{"formula": "trigonal SrPt2CuSi2(10-10) surface", "sg": "P-3m1, #164", "case": "14.4 Å film", "xc": "MACE-MPA-0 (machine-learned potential)", "γ_surf [J/m^2]": 1.31}
{"formula": "double perovskite Ba2ScSbO6", "case": "S replacing O, 1 in 24", "xc": "PBEsol", "ΔE_sub [eV]": 4.09}
{"formula": "LaCu2GaSn", "sg": "P4/nmm", "case": "(100) surface, 8.7 Å film", "xc": "r²SCAN+SOC", "remark": "doubtful: the cells may differ in a second way, such as a distortion that only some of them made, so their differences needn't come from the stated change", "γ_surf [J/m^2]": 1.22}
{"formula": "Ti2NbSb", "case": "(110) film, about 10 Å thick (on the ordered crystal's own axes), with As for the outermost Sb", "xc": "PBEsol", "vacuum work function [eV]": 4.20}
{"formula": "Co2Pt3Cu", "sg": "P4/mmm", "case": "(101) surface, 7.8 Å film", "xc": "PBEsol+DMFT", "largest long-lived d-shell local moment in the paramagnetic state [Bohr magnetons]": 1.818, "maximum equal-time d-shell moment [Bohr magnetons]": 1.990}
{"formula": "triclinic Cu4Ge2S2TeSe3", "sg": "P1, #1", "xc": "LDA", "calculated VBM–CBM gap [eV]": 0.00}
{"formula": "orthorhombic SrGa2Al(001) surface", "sg": "Pnma, #62", "case": "17.2 Å film", "xc": "WC", "vacuum work function [eV]": 3.20}
{"formula": "tetragonal Ti4WGe3(101) surface", "sg": "I4/mcm, #140", "case": "4.5 Å film", "xc": "r2SCAN", "electronic density of states near the Fermi level (within about 0.2 eV) [states/eV per atom]": 0.882}